Calculated properties

[evGW0@PBEsol] cubic KZnF₃, ε_biax = +3% in the (001) plane: calculated band gap = 8.11 eV